Simulation summary

At the ωB97M-V//ωB97X-D3(BJ) level, the reaction SiHCl$_{2}$I(g) → SiCl$_{2}$I(g) + H(g) (remark: not checked against measurements) shows a bond dissociation energy (BDE) at 0 K of 3.78 eV.

At the r²SCAN ΔSCF level, an O atom (neighbours Ga at 1.79 Å (which has 4 O), Ga at 1.89 Å (3 O), Ga at 2.00 Å (5 O); 2.77 Å from the defect) at an O vacancy holding one H (charge +1; as H on metal; the missing O was bonded to 2 In and 2 Ga; nearest metals In at 2.2 Å, Ga at 2.4 Å, Ga at 2.4 Å, In at 2.8 Å and Ga at 3.4 Å) in amorphous In-Ga-O with In:Ga = 1:1 (remark: not checked against measurements; a learned potential made the glass; without the cell's charged background, about 0.2 eV higher per unit of positive charge) shows an O 1s chemical shift in binding energy, referenced to the average of all O sites in the defect-free film of 0.49 eV.

According to HSE06 on r²SCAN geometries, an In atom (bonded to 6 O; to 5 O without the defect; 2.81 Å from the defect) at interstitial H (charge -1; as a hydroxyl; nearest metals In at 2.5 Å, In at 2.5 Å, In at 2.8 Å, Zn at 2.8 Å and In at 3.0 Å) in a-InGaZnO$_{4}$ (cooling rate 270 K/ps) (remark: such values missed their lab check, which had only other elements; a learned potential made the glass; metals trap two of the electrons, and in HSE06 such forms are almost never as stable as charge +1) has an indium-115 quadrupolar coupling C_Q of 215 MHz.

According to B2GP-PLYP-D3(BJ)//ωB97X-D3(BJ), the gas-phase dissociative electron attachment e⁻ + Nb(vinyl)F4 → Nb(vinyl)F3 + F⁻ (remark: not checked against measurements) has a thermochemical threshold at 0 K of 2.01 eV.

According to HSE06 on r²SCAN+rVV10 geometries, a free-standing (10-10) film of 5 cation layers cut from wurtzite (P63mc) AlN (bare) (remark: not checked against measurements; the k-mesh can miss a band edge) has an ionisation energy (mean of both faces) of 6.52 eV, a mean of the top- and bottom-surface EAs of 2.21 eV and a calculated energy band gap (counting any surface states) of 4.31 eV.

At the rev-vdW-DF2 level, PO adsorbed on Al/Ni-terminated NiAl(110) (remark: this method missed its lab check) shows a formation energy relative to H$_{2}$O(g), PH$_{3}$(g) and H$_{2}$(g) of -1.01 eV.

At the ωB97M(2)//PBE0-D3(BJ) level, the gas-phase reaction Hf(MeCp)2Me(OMe) + HF → Hf(MeCp)MeF(OMe) + MeCpH (remark: not checked against measurements) shows an enthalpy change of the reaction at 298 K of -28.6 kJ/mol.

According to PBEsol ΔSCF on r²SCAN+rVV10 geometries, a C atom (bonded to H, C and N; one of 2 alike) of intact adsorbed 1,3-dimethylimidazol-2-ylidene on OH-terminated amorphous HfO$_{2}$ (6.7 OH nm⁻²) (coverage 0.84 × 10¹⁴ cm⁻²) (remark: not checked against measurements; one small patch, and a learned potential made the glass) has a core-level C 1s binding-energy shift (relative to C bonded to H, C and N in gaseous IMe) of -0.22 eV.

At the r²SCAN+rVV10 level, the etch step (*Ge)(*Si)SiF2 + F(g) → (*Ge)SiF3 + *Si• (F• breaking the Si-Si back bond; once the site has reacted with 1 F2) on Si$_{0.5}$Ge$_{0.5}$(100)(2×1) with one F per dimer atom (initial bond lengths of one Si at the site: Si–F 1.59 and 1.59 Å, Si–Si 2.34 Å, Si–Ge 2.38 Å, 1.22 nm² surface cell) (remark: one random arrangement of the alloy; the path was followed in a higher electronic state) shows a ZPVE correction to ΔE$_{rxn}$ (product relative to separated reactants) of 0.06 eV.

At the RPBE + defect scattering theory level, Al replacing Ti in orthorhombic TiSi$_{2}$ (titanium disilicide) [#63] (remark: not checked against measurements) shows a direction-averaged residual resistivity per atomic percent in the dilute limit of 46.4 μΩ cm per at.%.

At the r²SCAN level, interstitial O impurity at an asymmetric Σ27 grain boundary in fcc Cu, (1 $\bar{4}$ 1)/($\bar{1}$1 $\bar{4}$ 5), misorientation 35.4° (91 sites prescreened with a machine-learned potential, this one at rank 12 from the most stable, 1.23 solute atoms per square nanometre) (remark: not checked against measurements; the solute changed the boundary's structure) shows a segregation energy E$_{seg}$, referenced to the lowest-energy site in bulk Cu (negative means segregation is favorable) of -0.97 eV.

At the optB88-vdW//rev-vdW-DF2 level, atomic Si adsorbed on Co/Si-terminated CoSi(100) precovered with 16.2 Si per nm² (A = 1.17 nm²) (remark: the same calculation in rev-vdW-DF2 missed its lab check on clean surfaces; the surface itself rearranges; the layer rearranges into a lower form than its reference; the layer is metastable) shows a formation energy relative to SiH$_{4}$(g) and H$_{2}$(g) of -0.61 eV and a change in adsorption energy relative to the clean surface (positive = weaker binding) of -0.46 eV.